Simulation summary

| Formula | System | Functional | Remark | ETS(covered) − ETS(clean), both relative to the gas phase [eV] |
|---|---|---|---|---|
| HCOOH(ads) → COOH(ads) + H(ads) on Mo(321) at a C6H6 precoverage of 1.2 nm⁻² | 1.67 nm² cell | r2SCAN+rVV10//rev-vdW-DF2 | the same calculation in rev-vdW-DF2 missed its lab check on clean surfaces' barriers; the clean surface's cell may differ in width | -0.05 |
| surface reaction CH3CH2OH(ads) → CH3CHOH(ads) + H(ads) on Cp-covered Rh(111) (1.9 Cp nm⁻²) | 1.57 nm² cell | optB88-vdW//rev-vdW-DF2 | the same calculation in rev-vdW-DF2 missed its lab check on clean surfaces' barriers; it binds differently on the clean surface; the clean surface's cell may differ in width | 0.05 |
| the reaction RuCp2* → Ru(cyclo[CCHCHCHCH])(Cp)* + H* on Ru(10-15) precovered with 11.8 H per nm² | 1.69 nm² cell | r2SCAN+rVV10//rev-vdW-DF2 | the same calculation in rev-vdW-DF2 missed its lab check on clean surfaces' barriers; it binds differently on the clean surface | 1.60 |
| elementary step Ir(acac)3* → Ir(acac)2* + acac* on Ir(211) with 5.5 NH nm⁻² preadsorbed | 1.82 nm² cell, acac: acetylacetonate | optB88-vdW//rev-vdW-DF2 | the same calculation in rev-vdW-DF2 missed its lab check on clean surfaces' barriers; the layer rearranges into a higher form than its reference, and a lower one may exist; the search may have missed a lower arrangement of the layer; DFT didn't follow the whole path; the clean surface's value is doubtful; it binds differently on the clean surface | 2.50 |